Simulation summary

Formula  Symmetry  Case  Method  Remark  Equilibrium activation energy of diffusion by Al vacancies, from its most stable site (Al-rich) [eV]  Equilibrium activation energy of diffusion by Al vacancies, from its most stable site (Sc-rich) [eV]
scandium trialuminide (Al3Sc)  No. 221  Ta solute, chemical-potential range limited by precipitation of the pure elements or by vacancies forming spontaneously, without other compounds as competing phases  RPBE on r²SCAN geometries  the same calculation in r2SCAN missed its lab check; this route is in doubt  4.55  2.13